DFT results

HSE06 with spin–orbit coupling predicts that electrons in Sc2Se2S (space group C2/m) has a Seebeck coefficient at 300 K (doping 1e+18 per cm³) of -511 μV/K, a Seebeck coefficient at 300 K (doping 1e+19 per cm³) of -316 μV/K, a Seebeck coefficient at 300 K (doping 1e+20 per cm³) of -138 μV/K and a Seebeck coefficient at 300 K (doping 1e+21 per cm³) of -32 μV/K.

r2SCAN with spin–orbit coupling predicts that electrons in TeO3 (space group Pnma) has a Seebeck coefficient at 300 K (doping 1e+18 per cm³) of -435 μV/K, a Seebeck coefficient at 300 K (doping 1e+19 per cm³) of -242 μV/K, a Seebeck coefficient at 300 K (doping 1e+20 per cm³) of -88 μV/K and a Seebeck coefficient at 300 K (doping 1e+21 per cm³) of -23 μV/K.

HSE06 with spin–orbit coupling predicts that holes in matlockite-type strontium chloride fluoride (space group P4/nmm) has a Seebeck coefficient at 300 K (doping 1e+18 per cm³) of 706 μV/K, a Seebeck coefficient at 300 K (doping 1e+19 per cm³) of 508 μV/K, a Seebeck coefficient at 300 K (doping 1e+20 per cm³) of 314 μV/K and a Seebeck coefficient at 300 K (doping 1e+21 per cm³) of 143 μV/K.

hybrid DFT (HSE06) predicts that holes in NdPt3B (space group P4mm) has a Seebeck coefficient at 300 K (doping 1e+18 per cm³) of 0 μV/K, a Seebeck coefficient at 300 K (doping 1e+19 per cm³) of 0 μV/K, a Seebeck coefficient at 300 K (doping 1e+20 per cm³) of 0 μV/K and a Seebeck coefficient at 300 K (doping 1e+21 per cm³) of 3 μV/K.

r2SCAN with spin–orbit coupling gives holes in Ag2MgSnSe4 (space group I-4) (remark: The undoped crystal's own electrons and holes change the coefficient by 10 μV/K or more up to 10¹⁹ per cm³ at 900 K, and the second set's often at heavier doping and lower temperature too. Those values hang on the gap, and on giving electrons and holes the same relaxation time. r2SCAN usually makes a gap too narrow. HSE06 gives these bands a gap of 1.27 eV) a Seebeck coefficient at 300 K (doping 1e+18 per cm³) of 471 μV/K, a Seebeck coefficient at 300 K (doping 1e+19 per cm³) of 284 μV/K, a Seebeck coefficient at 300 K (doping 1e+20 per cm³) of 144 μV/K and a Seebeck coefficient at 300 K (doping 1e+21 per cm³) of 64 μV/K.

HSE06 with spin–orbit coupling gives holes in MoO3 (space group R3c) a Seebeck coefficient at 300 K (doping 1e+18 per cm³) of 757 μV/K, a Seebeck coefficient at 300 K (doping 1e+19 per cm³) of 559 μV/K, a Seebeck coefficient at 300 K (doping 1e+20 per cm³) of 365 μV/K and a Seebeck coefficient at 300 K (doping 1e+21 per cm³) of 190 μV/K.

r2SCAN with spin–orbit coupling gives holes in BaSr(CO3)2 (space group C2/c) a Seebeck coefficient at 300 K (doping 1e+18 per cm³) of 675 μV/K, a Seebeck coefficient at 300 K (doping 1e+19 per cm³) of 477 μV/K, a Seebeck coefficient at 300 K (doping 1e+20 per cm³) of 282 μV/K and a Seebeck coefficient at 300 K (doping 1e+21 per cm³) of 106 μV/K.

r2SCAN with spin–orbit coupling gives holes in HfZr3O8 (space group P1) a Seebeck coefficient at 300 K (doping 1e+18 per cm³) of 623 μV/K, a Seebeck coefficient at 300 K (doping 1e+19 per cm³) of 426 μV/K, a Seebeck coefficient at 300 K (doping 1e+20 per cm³) of 239 μV/K and a Seebeck coefficient at 300 K (doping 1e+21 per cm³) of 113 μV/K.

HSE06 with spin–orbit coupling gives electrons in Ga4SiO8 (space group C2/m) a Seebeck coefficient at 300 K (doping 1e+18 per cm³) of -350 μV/K, a Seebeck coefficient at 300 K (doping 1e+19 per cm³) of -165 μV/K and a Seebeck coefficient at 300 K (doping 1e+20 per cm³) of -46 μV/K.

HSE06 with spin–orbit coupling gives electrons in Janus SnSeS a Seebeck coefficient at 300 K (doping 1e+18 per cm³) of -545 μV/K, a Seebeck coefficient at 300 K (doping 1e+19 per cm³) of -348 μV/K, a Seebeck coefficient at 300 K (doping 1e+20 per cm³) of -165 μV/K and a Seebeck coefficient at 300 K (doping 1e+21 per cm³) of -41 μV/K.

r2SCAN with spin–orbit coupling predicts that holes in Cu2AuSbS4 (space group I-42m) (remark: The undoped crystal's own electrons and holes change the coefficient by 10 μV/K or more up to 10²⁰ per cm³ at 300 K, up to 10²⁰ at 600 K and up to 10²¹ at 900 K, and the second set's often at heavier doping and lower temperature too. Those values hang on the overlap, and on giving electrons and holes the same relaxation time. r2SCAN can close a real gap. HSE06 gives these bands a gap of 0.34 eV) has a Seebeck coefficient at 300 K (doping 1e+18 per cm³) of 3 μV/K, a Seebeck coefficient at 300 K (doping 1e+19 per cm³) of 16 μV/K, a Seebeck coefficient at 300 K (doping 1e+20 per cm³) of 95 μV/K and a Seebeck coefficient at 300 K (doping 1e+21 per cm³) of 62 μV/K.

r2SCAN with spin–orbit coupling predicts that electrons in strontium lithium aluminum nitride (LiSrAl3N4) (space group P-1) has a Seebeck coefficient at 300 K (doping 1e+18 per cm³) of -441 μV/K, a Seebeck coefficient at 300 K (doping 1e+19 per cm³) of -256 μV/K, a Seebeck coefficient at 300 K (doping 1e+20 per cm³) of -140 μV/K and a Seebeck coefficient at 300 K (doping 1e+21 per cm³) of -52 μV/K.

HSE06 with spin–orbit coupling gives electrons in TiGeTe6 (space group C2/m) a Seebeck coefficient at 300 K (doping 1e+18 per cm³) of -460 μV/K, a Seebeck coefficient at 300 K (doping 1e+19 per cm³) of -274 μV/K, a Seebeck coefficient at 300 K (doping 1e+20 per cm³) of -141 μV/K and a Seebeck coefficient at 300 K (doping 1e+21 per cm³) of -26 μV/K.

HSE06 with spin–orbit coupling gives electrons in divanadium pentoxide (V2O5) (space group P21/c) a Seebeck coefficient at 300 K (doping 1e+18 per cm³) of -535 μV/K, a Seebeck coefficient at 300 K (doping 1e+19 per cm³) of -340 μV/K, a Seebeck coefficient at 300 K (doping 1e+20 per cm³) of -172 μV/K and a Seebeck coefficient at 300 K (doping 1e+21 per cm³) of -73 μV/K.

r2SCAN with spin–orbit coupling predicts that holes in Ca2Sb2O2Se3 (space group C2/m) (remark: The undoped crystal's own electrons and holes change the coefficient by 10 μV/K or more up to 10¹⁸ per cm³ at 600 K and up to 10¹⁹ at 900 K, and the second set's often at heavier doping and lower temperature too. Those values hang on the gap, and on giving electrons and holes the same relaxation time. r2SCAN usually makes a gap too narrow. HSE06 gives these bands a gap of 0.63 eV) has a Seebeck coefficient at 300 K (doping 1e+18 per cm³) of 368 μV/K, a Seebeck coefficient at 300 K (doping 1e+19 per cm³) of 181 μV/K and a Seebeck coefficient at 300 K (doping 1e+20 per cm³) of 56 μV/K.

r2SCAN with spin–orbit coupling predicts that holes in CaSn2O3 (space group Pnma) has a Seebeck coefficient at 300 K (doping 1e+18 per cm³) of 606 μV/K, a Seebeck coefficient at 300 K (doping 1e+19 per cm³) of 408 μV/K, a Seebeck coefficient at 300 K (doping 1e+20 per cm³) of 216 μV/K and a Seebeck coefficient at 300 K (doping 1e+21 per cm³) of 67 μV/K.